First-principles data

BaCoSi2, (100) film, about 10 Å thick (on the ordered crystal's own axes), with La for the outermost Ba; HISS; E_vac − E_F 3.82 eV
VRh3Ga2 in P4/mmm, (110)-oriented surface, t_film = 8.0 Å; PBEsol; E_vac − E_F 4.77 eV
CoAg3Cu2 in C2/m, (100)-oriented surface, t_film = 8.2 Å; HSE12 (remark: doubtful); E_vac − E_F 4.29 eV
Hf3Ir3GaGe2 in P-62m, (10-10) surface, 22.5 Å film; HSE06; E_vac − E_F 4.14 eV
LaVNiP2 in I-4m2, (100) surface, 7.6 Å film; vdW-DF; E_vac − E_F 3.44 eV
Ti3VC2N2 in C2/m, (010)-oriented surface, t_film = 4.5 Å; PBEsol; E_vac − E_F 3.80 eV
Fr2BiF6 in P-3m1, (10-11)-oriented surface, t_film = 7.6 Å; PBEsol; E_vac − E_F 6.15 eV
V4Cr in R-3m, (10-11)-oriented surface, t_film = 13.8 Å; HSEsol; E_vac − E_F 3.81 eV
NiFe in I41/amd, (001)-oriented surface, t_film = 12.4 Å; HSE12s (remark: doubtful); E_vac − E_F 4.12 eV
MnAuAg in I4mm, (110)-oriented surface, t_film = 7.1 Å; r2SCAN+rVV10 (remark: doubtful); E_vac − E_F 4.52 eV
Au8Ag3, (100) thin film, thickness ≈ 13 Å, indexed as {510} in the underlying cubic cell, Cu substituted for the outermost Au; r2SCAN; E_vac − E_F 4.69 eV
CaIn2 in P63/mmc, (11-20)-oriented surface, t_film = 9.7 Å; vdW-DF; E_vac − E_F 3.52 eV
Ti3Mo5 in C2/m, (010)-oriented surface, t_film = 9.0 Å; r2SCAN+D3(BJ)-ATM; E_vac − E_F 4.59 eV
HfNb2B4 in Immm, (010)-oriented surface, t_film = 8.3 Å; rMS-RPBEl; E_vac − E_F 4.18 eV
Y2CoZn in Fm-3m, (110)-oriented surface, t_film = 4.8 Å; r2SCAN; E_vac − E_F 2.92 eV
Au3Sn4, (100) thin film, slab thickness of about 8 Å, indexed in the ordered cell, Sn atoms nearest the surface replaced with Ge; PBEsol (remark: doubtful); E_vac − E_F 4.38 eV